Computed values

At the GGA-PBEsol level, the band of the rock of NH2 bonded to Si (the 2nd highest in wavenumber of 3 such; one mode per cell) at the reacting site before the step N-H* + N-Hf(NH2)3* → (N)2Hf(NH2)2* + NH3 (earlier: HfCl4 binds at N-H and loses Cl as HCl, then NH3 replaces the grafted group's Cl with NH2, releasing HCl (three times)) on β-Si3N4(0001) with 6.0 NH2 and 6.0 NH per nm² (1.5 nm² cell) (remark: such values missed their lab check in r2SCAN+rVV10) shows a harmonic wavenumber of 946 cm^-1. At the rev-vdW-DF2 level, the band of the bend of OH bonded to Hf and Si (one mode per cell) at the reacting site before the step O-HfCl3* + H2Se → O-HfCl2(SeH)* + HCl (earlier: HfCl4 binds at O-H and loses Cl as HCl) on α-cristobalite SiO₂(101) surface with 4.9 single silanol groups per nm² (1.6 nm² supercell) (remark: such values missed their lab check in r2SCAN+rVV10) shows a harmonic wavenumber of 1118 cm^-1.